Simulation summary

With r2SCAN, we obtain for ZrTiSi2 (Pmmm, No. 47) a distance from Ti to its farthest first-shell neighbor of 2.940 angstrom. With PBE, we obtain for TiW2 (Cmmm, No. 65) (-0.75% biaxial strain in the (001) plane) a distance from Ti to its farthest first-shell neighbor of 3.206 angstrom and an out-of-plane strain ε⊥ for the (001) orientation of 0.828 %. Calculations on HfTi2V3N6 (C2/m) (+1% uniaxial strain along [001]) with r2SCAN yield a distance from Ti to its farthest first-shell neighbor of 2.181 angstrom and an average transverse strain of -0.182 %. Calculations on TiTaRuCo5 (Pmm2, No. 25) (+2% biaxial strain in the (100) plane) with r2SCAN yield a distance from Ti to its farthest first-shell neighbor of 2.628 angstrom and an out-of-plane strain ε⊥ for the (100) orientation of -2.051 %. With PBE, we obtain for HfTi2Ta3N6 (Pmm2) (+0.75% uniaxial strain along [001]) a distance from Ti to its farthest first-shell neighbor of 2.274 angstrom and an average transverse strain of -0.222 %. With PBE, we obtain for TiO2 (Pnma, No. 62) (-1% biaxial strain in the (010) plane) a distance from Ti to its farthest first-shell neighbor of 1.985 angstrom and an out-of-plane strain ε⊥ for the (010) orientation of 0.419 %. With PBEsol, we obtain for CaPbZrTiO6 (Pm, No. 6) (+2% biaxial strain in the (010) plane) a distance from Ti to its farthest first-shell neighbor of 2.040 angstrom and an out-of-plane strain ε⊥ for the (010) orientation of -1.544 %. With PBE+D3(BJ), we obtain for TiSiS2 (Pmm2, No. 25) (+0.5% uniaxial strain along [100]) a distance from Ti to its farthest first-shell neighbor of 2.519 angstrom and an average transverse strain of -0.139 %.